Computed values

Rb3U3Ge2O13 [P-62c] | hybrid DFT (HSE06) | calculated least direct gap 3.85 eV
C4H6CoN14 [P-1] | hybrid DFT (HSE06) | calculated least direct gap 3.64 eV
C17H17BrClNO3 [P-1] | hybrid DFT (HSE06) | calculated least direct gap 3.76 eV | calculated band gap with spin-orbit coupling 3.73 eV
NbSe2Cl2 [P-1] | hybrid DFT (HSE06) | calculated least direct gap 1.93 eV | calculated band gap with spin-orbit coupling 1.87 eV